DFT results

optB88-vdW//rev-vdW-DF2 gives Al(CH3) on NiAl(110), Al/Ni-terminated, precovered with Al(CH3) at 5.3 nm⁻² (0.94 nm² cell) (remark: the same calculation in rev-vdW-DF2 missed its lab check on clean surfaces) a formation energy (against Al(s), CH4(g) and H2(g)) of -0.46 eV and a change in adsorption energy from the clean surface (positive if weaker) of -0.08 eV.
PBEsol with spin-orbit coupling predicts that an α-In2Se3-type monolayer of In2SeTe2 (Se-In-Te-In-Te from the bottom) (the polar form is the one with its fourfold metal below, in the reversed form with its fourfold metal above, on the polar form's lattice) (remark: not checked against measurements) has a calculated band gap of 0.39 eV.
DD-PBE0 on HSE06 geometries gives the nitrogen self-interstitial neighboring manganese on the gallium site in GaN (gallium mononitride) (charge -1, spin 2, about Cs symmetry, nucleus: Ga with 4 N at 1.85 to 1.94 Å, 3.36 Å from the atom with the most spin, mean of 2 alike) a quadrupole coupling eQVzz/h of ⁶⁹Ga of -15.7 MHz and a net spin on the atom (in its Voronoi cell) of 0.003 electrons.
r2SCAN+rVV10 with PBEsol's Born charges and ε∞ gives a perovskite (CaTiO3)_8 cell with In occupying 1 and Ta occupying 1 of the Ti positions (lowest arrangement found, stress-free, space group P1, pseudocubic axes a ≤ b ≤ c, single domain at 0 K and fixed strain) (remark: this method missed its lab check; the cell is polar, so this may be a frozen ferroelectric's response; r2SCAN+rVV10 overestimates undoped CaTiO3's permittivity) a permittivity between fields of ±1 MV/cm (along a) of 134, a polarization induced by 1 MV/cm (along a, in the stiffer sense) of 8.95 μC/cm², an energy density stored at 1 MV/cm (along a, in the stiffer sense) of 3.97 J/cm³, a polarization induced by 1 MV/cm (along a, in the softer sense) of 14.52 μC/cm² and an energy density stored at 1 MV/cm (along a, in the softer sense) of 5.58 J/cm³.
HSE06 ΔSCF on r2SCAN+rVV10 geometries predicts that a Sb atom (in C2H5OSb; bonded to O, and to 2 O of the surface) of the adsorbed product of the step O-H* + O-Sb(OEt)2* → (O)2Sb(OEt)* + EtOH (earlier: Sb(OEt)3 binds at O-H and loses OEt as EtOH) on SiO2 (amorphous, 4.1 surface OH per nm²) (coverage 0.69 per nm²) (remark: its lab check passed, but had no case like this; one small patch, and a learned potential made the glass; the surface is metastable, as it has a lower form; its calibration, in a metal, may not carry over; the product may have lower forms; less sure, as electrons probably drifted into a level that the hole pulls down) has a core-level Sb 3d5/2 binding energy (from the vacuum level of the adsorbate-free surface, calibrated to one measured line) of 536.55 eV.
LAK on r2SCAN geometries predicts that a Ga atom (bonded to 4 O at 1.80 to 1.86 Å) in a-Ga-Zn-O (cation ratio Ga:Zn = 1:2) (defect-free, quenched sample 7) (remark: such values missed their lab check; a learned potential made the glass) has a quadrupole coupling C_Q of ⁷¹Ga of 13.9 MHz.
DFT (r2SCAN) predicts that a single He atom inserted into amorphous Ta4N5 (in one cell, at the most stable site, with nearby atoms N 2.29, N 2.32, N 2.42, N 2.46, N 2.48, N 2.49, Ta 2.63, Ta 2.67, Ta 2.79, Ta 2.81, Ta 3.10, Ta 3.23, Ta 3.23 Å away) (remark: a learned potential made the glass) has a vibrational frequency of He in the fixed host (lowest of three modes) of 355 cm⁻¹, a vibrational frequency of He in the fixed host (middle of three modes) of 452 cm⁻¹ and a vibrational frequency of He in the fixed host (highest of three modes) of 557 cm⁻¹.
HISS gives magnesium on the titanium site in anatase (titanium(IV) oxide) (net spin 2 μB at charge +2 and 1 μB at charge +1) (remark: the same atoms are lower as another defect; such values missed their lab check) an effective phonon energy (charge +2, along the +2/+1 configuration coordinate) of 43 meV, a relaxation energy (charge +1, from the geometry of charge +2) of 1.65 eV, a Huang Rhys factor (charge +1, from the geometry of charge +2) of 31, an effective phonon energy (charge +1, along the +2/+1 configuration coordinate) of 49 meV and an emission width at 0 K (electron capture at charge +2) of 0.68 eV.